PET-OMat-S (machine-learned potential) run on NiAs-type manganese telluride, (10-10) face, t_film = 7.3 Å (remark: not the ground state) finished: surface energy = 0.36 J/m2
r2SCAN run on cubic Ru3Ta [Pm-3m, no. 221], (111) face, t_film = 4.5 Å (remark: doubtful: it includes the strain energy of another functional's geometry) finished: surface energy = 2.43 J/m2
PBE run on cubic rhenium ditelluride [Pa-3, no. 205], (110) face, t_film = 6.9 Å (remark: doubtful: it includes the strain energy of another functional's geometry) finished: surface energy = 0.93 J/m2
PBEsol run on FeB-type TiSi [Pnma], (100) surface, 9.7 Å film finished: surface energy = 2.61 J/m2
PBEsol run on orthorhombic NiPtGeSi [Pmn2_1, no. 31], (100) face, t_film = 5.3 Å finished: surface energy = 1.63 J/m2
optB86b-vdW run on hexagonal YLa3 [P6_3/mmc, no. 194], (0001) face, t_film = 12.0 Å (remark: doubtful: it includes the strain energy of another functional's geometry) finished: surface energy = 0.94 J/m2
SevenNet-0 (machine-learned potential) run on cubic AlCdAgSc [F-43m, no. 216], (110) face, t_film = 7.0 Å finished: surface energy = 0.94 J/m2
PBE run on orthorhombic tantala [Cmmm, no. 65], (010) face, t_film = 19.7 Å finished: surface energy = 0.61 J/m2
PBEsol run on monoclinic TiHf5C6 [C2/m, no. 12], (100) face, t_film = 14.5 Å finished: surface energy = 3.84 J/m2
LDA run on orthorhombic sodium sulphide [Pnma, no. 62], (010) face, t_film = 10.8 Å (remark: doubtful: it includes the strain energy of another functional's geometry) finished: surface energy = 0.56 J/m2
r2SCAN run on trigonal Mg3SSeTe [P3m1, no. 156], (11-20) face, t_film = 8.6 Å (remark: doubtful: it includes the strain energy of another functional's geometry) finished: surface energy = 0.43 J/m2
PBE run on trigonal AlGaAsSb [P3m1, no. 156], (11-20) face, t_film = 4.2 Å (remark: doubtful: it includes the strain energy of another functional's geometry) finished: surface energy = 0.41 J/m2
PBEsol run on InF3 [R-3c], (11-20) surface, 13.5 Å film finished: surface energy = 0.71 J/m2
PET-MAD-S 1.6 (machine-learned potential) run on rhombohedral HgCdS2 [R3m, no. 160], (11-20) face, t_film = 8.3 Å finished: surface energy = 0.33 J/m2
PBEsol run on rhombohedral GeSiCSn [R3m, no. 160], (11-20) face, t_film = 7.4 Å finished: surface energy = 1.21 J/m2
PET-OMat-S (machine-learned potential) run on orthorhombic CuAgAs2S2 [Pmn2_1, no. 31], (100) face, t_film = 7.6 Å finished: surface energy = 0.33 J/m2
PBEsol run on cubic dititanium carbide, (001) face, t_film = 4.3 Å finished: surface energy = 2.09 J/m2
PBEsol run on monoclinic Al3Ag [C2/m, no. 12], (100) face, t_film = 4.8 Å (remark: doubtful: it includes the strain energy of another functional's geometry) finished: surface energy = 0.92 J/m2
PBE run on orthorhombic ZnMg [Pmmn, no. 59], (100) face, t_film = 6.2 Å finished: surface energy = 0.65 J/m2
PBE run on tetragonal CuCo2 [I4/mmm, no. 139], (110) face, t_film = 7.2 Å finished: surface energy = 2.06 J/m2
PBE run on tetragonal BeLiP [P4/nmm, no. 129], (100) face, t_film = 9.0 Å finished: surface energy = 0.72 J/m2
PBE run on CaF2-type cobalt disilicide, (111) face, t_film = 15.4 Å (remark: doubtful: it includes the strain energy of another functional's geometry) finished: surface energy = 1.49 J/m2
LDA run on tetragonal iridium oxide [P4_2/mnm, no. 136], (001) face, t_film = 7.9 Å finished: surface energy = 3.42 J/m2
r2SCAN run on rhombohedral Cu4SrAs2 [R-3m, no. 166], (10-10) face, t_film = 6.1 Å (remark: doubtful: it includes the strain energy of another functional's geometry) finished: surface energy = 0.94 J/m2